Task: estimate the DFT-PBE result for the ordered Zr<sub>0.5</sub>Ti<sub>0.5</sub>Si(010) surface (P2<sub>1</sub>/m, No. 11) (5.6 Å film).
Answer: ⟨d<sub>NN</sub>⟩ 2.507 Å, slab thickness between the outermost nuclei 3.935 Å and shortest nearest-neighbor distance 2.390 Å

Task: estimate the PW91 result for the Na<sub>3</sub>HF<sub>2</sub>(001) surface (C2/m, No. 12) (12.7 Å film).
Answer: calculated lowest direct bandgap 3.860 eV

Task: estimate the DFT (r2SCAN) result for the vacancy-ordered double perovskite rubidium hexachlorostannate(111) surface (17.5 Å film).
Answer: specific surface energy 0.08 J m-2

Q: What does vdW-DF-cx give for Pb substituting for Na in NaLuO2 (I41/amd) (1 in 8)?
A: The M<sub>tot</sub> per cell is 1 μB and the maximum local spin moment is 0.426 μB.

Q: What does DFT-PBE give for a neutral F interstitial in BaMg2Bi2 (P-3m1) (under +1.5% of biaxial strain in the (0001) plane, 30-atom cell, from the pure elements) (remark: doubtful)?
A: The formation energy is -3.82 eV.

Task: estimate the DFT-PBEsol result for the (0001) surface of β-Si3N4 (P63/m) (7.3 Å film).
Answer: specific surface energy 2.90 J m-2
As measured, Si3N4 (phase not stated) has a mean surface energy of 1.8 J/m² (powder, clean, not oxidised).

Task: estimate the DFT (LDA) result for a two-dimensional crystal of ordered TiSnS<sub>3.5</sub>Se<sub>0.5</sub> (Cm, No. 8) (1 layer) (remark: doubtful).
Answer: workfunction 6.38 eV

Q: What does DFT-PBE give for the (010) surface plane of TiO<sub>2</sub> (titania) (Pnma, No. 62) (7.5 Å film)?
A: The E<sub>vac</sub> − E<sub>CBM</sub> is 4.44 eV.
As measured, TiO2 (rutile, P42/mnm) has an electron affinity of 4 eV (single crystal, derived from Au barrier height, assuming effective mass 9 m0, Au Schottky barrier).

Task: estimate the DFT-PBE result for the (110) surface of Heusler Co2MnGa (Fm-3m) (8.1 Å film).
Answer: net spin moment 1.22 μB/atom

Task: estimate the DFT-PBE result for C<sub>N</sub> in Ge<sub>3</sub>N<sub>4</sub> (germanium(IV) nitride) (I-43d, No. 220) (1 in 16).
Answer: M<sub>tot</sub> per cell 1 μB and maximum local spin moment 0.237 μB

Task: estimate the DFT (LDA) result for Ge<sub>5</sub>Si<sub>2</sub>C (P3m1, No. 156) (remark: doubtful).
Answer: N(E) within ~0.2 eV of E<sub>F</sub> 0.104 states/eV per atom

Task: estimate the DFT (r2SCAN) result for Ni<sub>2</sub>PrB<sub>2</sub>C (I4/mmm, No. 139).
Answer: net spin moment 0.40 μB/atom

Q: What does PBE+D3(BJ) give for a sheet of InAl2GaSe6 (Cm) (2 layers)?
A: The cleavage energy is 0.45 J m-2.

Task: estimate the DFT (LDA) result for the ordered Sc<sub>0.5</sub>In<sub>0.5</sub>N(110) surface (P4/mmm, No. 123) (4.5 Å film) (remark: doubtful: the gap is so narrow that the bands may be crossed or inverted).
Answer: calculated lowest direct bandgap 0.611 eV

Q: What does SevenNet-0 (machine-learned potential) give for HFeSe<sub>2</sub> (Pnma, No. 62)?
A: The G<sub>Hill</sub> is 20.50 GPa, the Hill Young's modulus E<sub>H</sub> is 54.52 GPa, the Voigt-Reuss-Hill Poisson ratio ν<sub>VRH</sub> is 0.330, the polycrystalline longitudinal sound velocity is 3.758 km s⁻¹, the S-wave velocity of the polycrystalline material is 1.893 km s⁻¹ and the θ<sub>D</sub>^el is 253.0 K.

Q: What does vdW-DF give for SnZr<sub>2</sub>HfO<sub>8</sub> (P-42m, No. 111)?
A: The E<sub>form</sub> is -3.09 eV atom⁻¹.

Q: What does DFT-PBEsol give for ordered Cd<sub>0.25</sub>Zn<sub>0.75</sub>S (P-43m, No. 215)?
A: The length of lattice vector a is 5.476 Å.

Task: estimate the DFT (r2SCAN) result for a film with its surfaces parallel to the (11-20) planes of ordered Ga<sub>0.5</sub>Al<sub>0.5</sub>N (about 8 Å thick).
Answer: E<sub>vac</sub> − E<sub>CBM</sub> 3.45 eV

Task: estimate the HSE06+D3(BJ) result for the (010) surface of In3NPAs (Cm) (8.1 Å film).
Answer: ionization energy 5.61 eV

Task: estimate the PBE0@PBE result for a (001) film of GeO2 (about 11 Å thick).
Answer: calculated band gap 4.64 eV

Task: estimate the PBE+D3 result for a two-dimensional crystal of ordered GaTe<sub>0.25</sub>Se<sub>0.75</sub> (Cm, No. 8) (1 layer) (remark: doubtful).
Answer: ionization energy 5.48 eV

Task: estimate the DFT-PBE result for the Ni<sub>2</sub>LaP<sub>2</sub>(100) surface (I4/mmm, No. 139) (4.0 Å film).
Answer: ⟨d<sub>NN</sub>⟩ 2.349 Å, slab thickness between the outermost nuclei 2.042 Å and shortest nearest-neighbor distance 2.237 Å

Task: estimate the DFT-PBE result for the hexagonal iron germanide(10-10) surface (P6/mmm, No. 191) (11.5 Å film).
Answer: N(E) within ~0.2 eV of E<sub>F</sub> 0.832 states/eV per atom, DOS spin polarization near E<sub>F</sub> -31.80 % and maximum local spin moment 1.859 μB

Q: What does DFT-PBEsol give for Ti<sub>2</sub>Nb<sub>2</sub>CN<sub>3</sub> (I4/mmm, No. 139)?
A: The E<sub>form</sub> is -1.40 eV atom⁻¹.